First-principles data

Within PBEsol, W2Pt2S6TeSe (Cm, no. 8) is found to have a mean distance from the W site to its 5 nearest neighbours of 2.430 Å.